DFT results

According to AFQMC on cohesion (against r²SCAN), NaAsN2 [I-42d] has an AFQMC correction to the cohesive energy of 0.10 eV/atom.

According to AFQMC on cohesion (against r²SCAN+rVV10), LiSc2O2N [P-3m1] has an AFQMC correction to the cohesive energy of -0.20 eV/atom.

At the AFQMC on cohesion (against r²SCAN+rVV10) level, scandium sesquisulfide [C2/m, no. 12] shows an AFQMC correction to the cohesive energy of -0.18 eV/atom.

According to AFQMC on cohesion (against r²SCAN), Mg2Sc3ZrON5 [Pm, no. 6] has an AFQMC correction to the cohesive energy of -0.01 eV/atom.

At the AFQMC on cohesion (against r²SCAN+rVV10) level, AgGaTeI2 [Cm, no. 8] shows an AFQMC correction to the cohesive energy of -0.07 eV/atom.

At the AFQMC on cohesion (against r²SCAN) level, Li2BaI4 [I422, no. 97] shows an AFQMC correction to the cohesive energy of 0.13 eV/atom.

According to AFQMC on cohesion (against r²SCAN), CuAl2PN4 [Pmn21, no. 31] has an AFQMC correction to the cohesive energy of 0.03 eV/atom.

According to AFQMC on cohesion (against r²SCAN), ZnMoS4 [I-4, no. 82] has an AFQMC correction to the cohesive energy of 0.06 eV/atom.

At the AFQMC on cohesion (against r²SCAN+rVV10) level, α-tellurium dioxide shows an AFQMC correction to the cohesive energy of -0.19 eV/atom.

According to AFQMC on cohesion (against r²SCAN), BaCa2(AsO4)2 [R-3, no. 148] has an AFQMC correction to the cohesive energy of -0.02 eV/atom.

At the AFQMC on cohesion (against r²SCAN) level, AuRhS2 [R-3m, no. 166] shows an AFQMC correction to the cohesive energy of 0.11 eV/atom.

According to AFQMC on cohesion (against r²SCAN), LiBC [P63/mmc] has an AFQMC correction to the cohesive energy of -0.09 eV/atom.

At the AFQMC on cohesion (against r²SCAN) level, CaCd2Cl6 [P-31m] shows an AFQMC correction to the cohesive energy of 0.03 eV/atom.

According to AFQMC on cohesion (against r²SCAN), B5O3N3 [Pmmn, no. 59] has an AFQMC correction to the cohesive energy of -0.08 eV/atom.

According to AFQMC on cohesion (against r²SCAN), ordered Zr0.5Ti0.5O2 [C2/c, no. 15] has an AFQMC correction to the cohesive energy of 0.00 eV/atom.

According to AFQMC on cohesion (against r²SCAN), Ba2CaMoO6 [Fm-3m, no. 225] has an AFQMC correction to the cohesive energy of -0.04 eV/atom.